DFT results

Compound	System	Theory	Remark	Lowest single-hop barrier (charge 0, the O-O bond passes to another pair of O) [eV]
oxygen interstitial (O_i) in a-In-Ga-Zn-O with In:Ga:Zn = 1:3:6	averaged across sites	HSE06 (relaxed in HSE06)	a learned potential made the glass; not checked against measurements; it may sooner change its charge at most sites; a lower hop is often missed	1.43